Simulation summary

Crystal, System, Theory, net magnetization [μB/atom]
L12 CrPd3, (001)-plane biaxial strain: -0.8%, PBEsol, 0.00